[r2SCAN+rVV10] orthorhombic CuTe(001)/rhombohedral CsICl2(01-12) (remark: this method failed a lab check: work of separation): work per unit area to separate the interface into two free surfaces = 0.172 J m⁻²
[r2SCAN+rVV10] hexagonal Tc(0001)/γ-Li3PO4(100) (remark: this method failed a lab check: work of separation): work per unit area to separate the interface into two free surfaces = 0.775 J m⁻²
[r2SCAN+rVV10] L12 NbRh3(111)/orthorhombic W2C(010): work per unit area to separate the interface into two free surfaces = 5.22 J m⁻², minimum interfacial distance = 2.06 Å, contact potential difference Φ(NbRh3) − Φ(W2C) = 0.477 eV
[r2SCAN+rVV10] Fm-3m CaTe(100) on P63cm YInO3(10-10): work per unit area to separate the interface into two free surfaces = 1.48 J m⁻², minimum interfacial distance = 2.26 Å, interfacial dipole = 1.34 eV
[r2SCAN+rVV10] tetragonal Sr2TiO4(110)/orthorhombic Ba2ZnSb2(010): work per unit area to separate the interface into two free surfaces = 0.761 J m⁻², minimum interfacial distance = 2.52 Å, interfacial dipole = 0.240 eV
[r2SCAN+rVV10] cubic Rb2PbCl6(110)/cubic InP(110): work per unit area to separate the interface into two free surfaces = 0.935 J m⁻², minimum interfacial distance = 2.09 Å, interfacial dipole = 0.586 eV
[r2SCAN+rVV10] cubic BAs(110)/cubic Lu2Ti2O7(110): work per unit area to separate the interface into two free surfaces = 1.09 J m⁻², minimum interfacial distance = 1.46 Å, interfacial dipole = 1.91 eV
[r2SCAN+rVV10] C2/m CoGe(100) on R-3 CaPtF6(01-12) (remark: this method failed a lab check: work of separation): work per unit area to separate the interface into two free surfaces = 1.04 J m⁻²
[r2SCAN+rVV10] F-43m ZnTe(110) on I4/mmm Ca2ZnN2(001): work per unit area to separate the interface into two free surfaces = 0.566 J m⁻², minimum interfacial distance = 1.97 Å, interfacial dipole = 2.40 eV
[r2SCAN+rVV10] P-6m2 NbN(10-10) on P63/mmc Hf3Al3C5(0001): work per unit area to separate the interface into two free surfaces = 3.46 J m⁻², minimum interfacial distance = 1.90 Å, contact potential difference Φ(NbN) − Φ(Hf3Al3C5) = 2.35 eV
[r2SCAN+rVV10] cubic CuCl(110)/tetragonal BAsO4(100): work per unit area to separate the interface into two free surfaces = 0.172 J m⁻², minimum interfacial distance = 2.02 Å, interfacial dipole = 0.0465 eV
[r2SCAN+rVV10] hexagonal InGaO3(11-20)/cubic InP(100), lattice match 2: work per unit area to separate the interface into two free surfaces = 1.37 J m⁻², minimum interfacial distance = 2.12 Å, interfacial dipole = -0.116 eV